According to LAK on r2SCAN geometries, a Ga atom (bonded to 4 O at 1.83 to 1.87 Å) in amorphous phase of In-Ga-Zn-O with 3:2:1 cation stoichiometry (quenched structure 6, no defects) (remark: such values missed their lab check; a learned potential made the glass) has a quadrupole coupling C_Q of ⁷¹Ga of -12.6 MHz.

According to r²SCAN, a Ga atom (bonded to 5 O; 3.41 Å from the defect) at an O vacancy holding one H (charge +1; as H on metal; the missing O was bonded to 1 Ga and 3 Zn; nearest metals Zn at 1.9 Å, Zn at 1.9 Å, Ga at 2.4 Å, Zn at 3.0 Å and Ga at 3.4 Å) in amorphous phase of In-Ga-Zn-O with 1:3:2 cation stoichiometry (remark: such values missed their lab check; a learned potential made the glass) has a quadrupole coupling C_Q of ⁷¹Ga of -8.6 MHz and a field-gradient asymmetry η of 0.84.

At the r²SCAN level, a Ga atom (with a share of the trapped electrons; neighbours O at 1.90, 1.93, 2.12 and 2.31 Å; nearest metal Ga at 2.70 Å; 1.53 Å from the defect) at an O vacancy (charge 0; the missing O was bonded to 1 In and 2 Ga; nearest metals Ga at 1.5 Å, Ga at 1.6 Å, In at 2.3 Å, Zn at 2.9 Å and Zn at 2.9 Å) in amorphous phase of In-Ga-Zn-O with 1:2:1 cation stoichiometry (remark: such values missed their lab check; a learned potential made the glass) shows a quadrupole coupling C_Q of ⁷¹Ga of 24.5 MHz and a field-gradient asymmetry η of 0.44.

At the HSE06 on r2SCAN geometries level, a Ga atom (bonded to 3 O; to 4 O without the defect; 1.51 Å from the defect) at an O vacancy (charge 0; the missing O was bonded to 2 Ga and 1 Zn; nearest metals Ga at 1.5 Å, Ga at 1.6 Å, Zn at 1.6 Å, Zn at 3.7 Å and Ga at 3.8 Å) in amorphous Ga-Zn oxide (Ga:Zn = 2:1) (remark: such values missed their lab check; a learned potential made the glass; the sign means little, as η is near 1) shows a quadrupole coupling C_Q of ⁷¹Ga of 5.4 MHz.

At the LAK on r2SCAN geometries level, a Ga atom (bonded to 5 O at 1.86 to 2.05 Å) in amorphous phase of In-Ga-Zn-O with 3:1:1 cation stoichiometry (quenched structure 5, no defects) (remark: such values missed their lab check; a learned potential made the glass) shows a quadrupole coupling C_Q of ⁷¹Ga of -6.7 MHz.

According to HSE06 on r2SCAN geometries, a Ga atom (bonded to 4 O; 3.33 Å from the defect) at an O vacancy (charge 0; the missing O was bonded to 1 In and 2 Ga; nearest metals Ga at 1.4 Å, In at 2.0 Å, Ga at 2.7 Å, Ga at 2.9 Å and Ga at 3.3 Å) in non-crystalline In-Ga oxide of metal composition In:Ga = 1:5 (remark: such values missed their lab check; a learned potential made the glass) has a quadrupole coupling C_Q of ⁷¹Ga of -20.6 MHz.

At the HSE06 on r2SCAN geometries level, a Ga atom (bonded to 4 O; 3.42 Å from the defect) at an O vacancy holding one H (charge +1; as H on metal; the missing O was bonded to 4 Zn; nearest metals Zn at 1.7 Å, Zn at 1.9 Å, Zn at 2.1 Å, Zn at 2.4 Å and Zn at 3.4 Å) in non-crystalline Ga-Zn oxide of metal composition Ga:Zn = 1:2 (remark: such values missed their lab check; a learned potential made the glass; the sign means little, as η is near 1) shows a quadrupole coupling C_Q of ⁷¹Ga of 12.2 MHz.

At the LAK on r2SCAN geometries level, a Ga atom (bonded to 4 O; to 5 O without the defect; 1.84 Å from the defect) at an O vacancy (charge +2; the missing O was bonded to 1 In and 2 Ga; nearest metals Ga at 1.8 Å, In at 1.9 Å, Ga at 2.9 Å, Ga at 3.2 Å and In at 3.7 Å) in amorphous In-Ga oxide (In:Ga = 1:1) (remark: such values missed their lab check; a learned potential made the glass) shows a quadrupole coupling C_Q of ⁷¹Ga of 21.5 MHz.

According to LAK on r2SCAN geometries, a Ga atom (bonded to 4 O at 1.82 to 1.91 Å) in amorphous Ga-Zn oxide (Ga:Zn = 5:1) (defect-free, quenched sample 8) (remark: such values missed their lab check; a learned potential made the glass) has a quadrupole coupling C_Q of ⁷¹Ga of 20.9 MHz.

At the LAK on r2SCAN geometries level, a Ga atom (bonded to 4 O; 3.81 Å from the defect) at an O vacancy holding one H (charge -1; as H on metal; the missing O was bonded to 1 In, 1 Ga and 2 Zn; nearest metals In at 1.7 Å, Zn at 2.1 Å, Zn at 2.2 Å, Ga at 2.6 Å and Ga at 3.5 Å) in amorphous phase of In-Ga-Zn-O with 1:1:2 cation stoichiometry (remark: such values missed their lab check; a learned potential made the glass; metals trap two of the electrons, and in HSE06 such forms are almost never as stable as charge +1) shows a quadrupole coupling C_Q of ⁷¹Ga of 8.8 MHz.

At the LAK on r2SCAN geometries level, a Ga atom (bonded to 5 O; 3.19 Å from the defect) at interstitial H (charge -1; as a hydroxyl; nearest metals In at 2.4 Å, In at 2.5 Å, In at 2.5 Å, In at 2.9 Å and Ga at 3.2 Å) in non-crystalline In-Ga oxide of metal composition In:Ga = 2:1 (remark: such values missed their lab check; a learned potential made the glass; it may ionize in a larger cell; metals trap two of the electrons, and in HSE06 such forms are almost never as stable as charge +1; includes a lasting rearrangement of the glass) shows a quadrupole coupling C_Q of ⁷¹Ga of -13.6 MHz.

According to r²SCAN, a Ga atom (bonded to 4 O; 2.30 Å from the defect) at an O vacancy with one H 3.1 Å away (charge -1; as H on metal; the missing O was bonded to 3 Ga; the metals nearest to the vacant site are Ga at 1.6 Å, Ga at 2.3 Å, Ga at 2.6 Å, Ga at 3.0 Å and Zn at 3.2 Å) in amorphous phase of In-Ga-Zn-O with 1:4:1 cation stoichiometry (remark: such values missed their lab check; a learned potential made the glass; it may ionize in a larger cell; metals trap two of the electrons, and in HSE06 such forms are almost never as stable as charge +1; includes a lasting rearrangement of the glass) has a quadrupole coupling C_Q of ⁷¹Ga of -14.4 MHz and a field-gradient asymmetry η of 0.74.

At the r2SCAN with semicore states level, a Ga atom (bonded to 5 O at 1.86 to 2.09 Å) in amorphous In-Ga-Zn oxide (In:Ga:Zn = 4:1:1) (defect-free, quenched sample 7) (remark: such values missed their lab check; a learned potential made the glass; the sign means little, as η is near 1) shows a quadrupole coupling C_Q of ⁷¹Ga of 27.6 MHz.

At the r²SCAN level, a Ga atom (bonded to 4 O; 3.65 Å from the defect) at interstitial H (charge -1; as a hydroxyl; nearest metals Ga at 2.3 Å, Zn at 2.4 Å, Zn at 2.5 Å, Zn at 2.6 Å and In at 2.6 Å) in non-crystalline InGaZnO4 formed by cooling at 3 kelvin per picosecond (remark: such values missed their lab check; a learned potential made the glass; it may ionize in a larger cell; metals trap two of the electrons, and in HSE06 such forms are almost never as stable as charge +1) shows a quadrupole coupling C_Q of ⁷¹Ga of 10.9 MHz and a field-gradient asymmetry η of 0.70.

At the r²SCAN level, a Ga atom (bonded to 4 O; 2.96 Å from the defect) at interstitial H (charge -1; as a hydroxyl; nearest metals Ga at 2.3 Å, Ga at 2.4 Å, Ga at 2.6 Å, Ga at 3.0 Å and In at 3.3 Å) in non-crystalline In-Ga oxide of metal composition In:Ga = 1:2 (remark: such values missed their lab check; a learned potential made the glass; metals trap two of the electrons, and in HSE06 such forms are almost never as stable as charge +1) shows a quadrupole coupling C_Q of ⁷¹Ga of -11.9 MHz and a field-gradient asymmetry η of 0.85.

At the LAK on r2SCAN geometries level, a Ga atom (bonded to 4 O at 1.85 to 1.87 Å) in amorphous Ga2O3 (defect-free, quenched sample 6) (remark: such values missed their lab check; a learned potential made the glass; the sign means little, as η is near 1) shows a quadrupole coupling C_Q of ⁷¹Ga of 18.2 MHz.

At the r2SCAN with semicore states level, a Ga atom (bonded to 4 O at 1.84 to 1.87 Å) in amorphous phase of In-Ga-Zn-O with 1:1:4 cation stoichiometry (quenched structure 5, no defects) (remark: such values missed their lab check; a learned potential made the glass; the sign means little, as η is near 1) shows a quadrupole coupling C_Q of ⁷¹Ga of 5.4 MHz.

At the r2SCAN with semicore states level, a Ga atom (bonded to 5 O at 1.86 to 2.25 Å) in amorphous In-Ga-Zn oxide (In:Ga:Zn = 2:1:3) (defect-free, quenched sample 4) (remark: such values missed their lab check; a learned potential made the glass) shows a quadrupole coupling C_Q of ⁷¹Ga of -12.9 MHz.

According to HSE06 on r2SCAN geometries, a Ga atom (bonded to 4 O; to 5 O without the defect; 2.06 Å from the defect) at an O vacancy holding one H (charge +1; as H on metal; the missing O was bonded to 1 In, 1 Ga and 2 Zn; nearest metals Zn at 1.9 Å, Zn at 2.0 Å, Ga at 2.1 Å, In at 2.4 Å and In at 3.3 Å) in amorphous phase of In-Ga-Zn-O with 2:3:1 cation stoichiometry (remark: such values missed their lab check; a learned potential made the glass) has a quadrupole coupling C_Q of ⁷¹Ga of 46.4 MHz.

At the r²SCAN level, a Ga atom (bonded to 4 O; 3.61 Å from the defect) at an O vacancy (charge +2; the missing O was bonded to 4 Zn; nearest metals Zn at 1.6 Å, Zn at 1.9 Å, Zn at 2.2 Å, Zn at 2.5 Å and Zn at 3.1 Å) in non-crystalline Ga-Zn oxide of metal composition Ga:Zn = 1:5 (remark: such values missed their lab check; a learned potential made the glass; includes a lasting rearrangement of the glass) shows a quadrupole coupling C_Q of ⁷¹Ga of 13.4 MHz and a field-gradient asymmetry η of 0.86.

At the LAK on r2SCAN geometries level, a Ga atom (bonded to 4 O at 1.80 to 1.95 Å) in non-crystalline Ga-Zn oxide of metal composition Ga:Zn = 1:1 (quenched structure 8, no defects) (remark: such values missed their lab check; a learned potential made the glass) shows a quadrupole coupling C_Q of ⁷¹Ga of -20.8 MHz.

According to LAK on r2SCAN geometries, a Ga atom (bonded to 4 O at 1.82 to 1.87 Å) (the higher in coupling of 2 such) in amorphous In-Ga-Zn oxide (In:Ga:Zn = 1:3:6) (defect-free, quenched sample 8) (remark: such values missed their lab check; a learned potential made the glass) has a quadrupole coupling C_Q of ⁷¹Ga of 11.8 MHz.